## 4H-carborundum [P6₃mc], Pt in an interstitial position (Ptᵢ), 4H polytype, charge -1, spin 1/2, about C1 symmetry, nucleus: Si with 4 C at 1.79 to 1.90 Å, 2.75 Å from the atom with the most spin
PBEsol on HSE06 geometries results
remark: the isotropic part lacks core polarization
A_iso(²⁹Si): -47.7 MHz
anisotropic ²⁹Si hyperfine constant b (A∥ = a + 2b): -0.96 MHz

## diamond cubic elemental silicon [Fd3̄m], complex of a substitutional Au dopant and a substitutional In dopant (Au_Si–In_Si), charge 0, spin 1, about C3v symmetry, nucleus: Si with 4 Si at 2.35 to 2.36 Å, 5.72 Å from the atom with the most spin, mean of 3 alike
r2SCAN on HSE06 geometries results
remark: the ground state is unsure; the isotropic part lacks core polarization
A_iso(²⁹Si): -6.72 MHz
anisotropic ²⁹Si hyperfine constant b (A∥ = a + 2b): -1.50 MHz